{"compound": "MgGeTeO6", "space_group": "P-31c", "system": "V_Ge", "method": "r²SCAN with HSE06 band edges", "number of unpaired electrons in the -2 charge state": 0.00, "number of unpaired electrons in the -3 charge state": 1, "number of unpaired electrons in the -4 charge state": 0.00}
{"compound": "Bi2TeO6", "space_group": "P2_1/c", "system": "O_i", "method": "r²SCAN with HSE06 band edges", "number of unpaired electrons in the +2 charge state": 0.00, "number of unpaired electrons in the +1 charge state": 1, "number of unpaired electrons in the 0 charge state": 0.00, "number of unpaired electrons in the -2 charge state": 0.00}
{"compound": "Mg3Te2Se", "space_group": "Cc", "system": "N on Se's site", "method": "r²SCAN+rVV10 with HSE06 band edges", "remark": "further charges may be stable", "number of unpaired electrons in the 0 charge state": 1, "number of unpaired electrons in the -1 charge state": 0.00}
{"compound": "Y4Hf3O12", "space_group": "P-1", "system": "Hf_Y, site multiplicity 2, Wyckoff letter i, coordinates 0.11, 0.13, 0.4", "method": "r²SCAN with HSE06 band edges", "number of unpaired electrons in the +1 charge state": 0.00, "number of unpaired electrons in the 0 charge state": 1, "number of unpaired electrons in the -1 charge state": 0.00}
{"compound": "HgBeTe2", "space_group": "I-42d", "system": "interstitial Te", "method": "r²SCAN+rVV10 with HSE06 band edges", "number of unpaired electrons in the +2 charge state": 0.00, "number of unpaired electrons in the +1 charge state": 1, "number of unpaired electrons in the 0 charge state": 0.00, "number of unpaired electrons in the -2 charge state": 0.00}
{"compound": "Ca4Al6O13", "space_group": "I-43m", "system": "interstitial Ca", "method": "r²SCAN with HSE06 band edges", "remark": "further charges may be stable", "number of unpaired electrons in the +2 charge state": 0.00, "number of unpaired electrons in the +1 charge state": 1}
{"compound": "double perovskite Sr2InNbO6", "space_group": "P2_1/c", "system": "Cr_Nb", "method": "r²SCAN with HSE06 band edges", "remark": "further charges may be stable", "number of unpaired electrons in the +1 charge state": 0.00, "number of unpaired electrons in the 0 charge state": 1, "number of unpaired electrons in the -1 charge state": 2, "number of unpaired electrons in the -2 charge state": 3}
{"compound": "MgCdSe2", "space_group": "P3m1", "system": "Li_Cd", "method": "r²SCAN+rVV10 with HSE06 band edges", "number of unpaired electrons in the +1 charge state": 0.00, "number of unpaired electrons in the 0 charge state": 1, "number of unpaired electrons in the -1 charge state": 0.00}